Simulation summary

MnWO3(SeO4) in C2/m was studied in r²SCAN+U+rVV10, where its net moment equals 0.00 μB per atom.
Within r²SCANh, PtTiO4 in Cmmm is found to have an energy of formation of -1.98 eV per atom.
Within r²SCAN+rVV10, Sr2AuHgGeAs in Pmma is found to have a bulk modulus of 57 GPa.
Within HSE, NbVO5 in P4/n is found to have a calculated least direct gap of 3.29 eV.
Within derived from diffusion Monte Carlo on cohesion (with LDA's fixed nodes) and from the RPA on formation and cohesion (on r²SCAN's orbitals), SiB2CS2 in P3m1 is found to have a shortfall of the RPA's cohesive energy of 0.34 eV per atom.
Within r²SCAN, Ba2SrAlN3 in P21/m (no spin) is found to have an energy of formation of -0.84 eV per atom.
half-Heusler ThNiSn was studied in r²SCAN, where its density equals 9.63 g/cm³, its energy above competing phases equals -107 meV/atom and its cohesive energy equals 5.35 eV/atom.
Within r²SCAN, Ti4Cr2Ge5 in Ibam is found to have a largest atomic moment of 2.41 μB, a magnetisation of 0.00 T, a size of the spin polarisation at Fermi level of 0.00 % and a lead of parallel spins over the best other order of -148 meV per magnetic atom.
AgTiO2 in P2/m was studied in r²SCAN+U, where its energy of formation equals -2.42 eV per atom.
MgCN2 in Cmcm (no spin) was studied in r²SCAN+rVV10, where its calculated band gap equals 3.77 eV.
Within r²SCAN, Sr3WCr2MnCu2 in P-3m1 is found to have a volume of 26.4 Å³ per atom.
Be3Sb2P4 in P21/m was studied in r²SCAN+rVV10, where its energy of formation equals -0.23 eV per atom.
PbB4O7 in Pmn21 was studied in r²SCANh, where its calculated band gap equals 5.57 eV.
Within r²SCAN+rVV10, antiperovskite Sr3SnO in Pm-3m is found to have a bulk modulus of 51 GPa.
Within r²SCAN+rVV10, CrIr2O7 in P21 is found to have a density of 7.06 g/cm³, an energy above competing phases of 126 meV/atom, a cohesive energy of 5.05 eV/atom and a states at Fermi level of 0.29 per eV per atom.
Within r²SCAN, Na2ZnH2O in Cmc21 is found to have a density of 2.67 g/cm³, an energy above competing phases of 72 meV/atom and a cohesive energy of 2.61 eV/atom.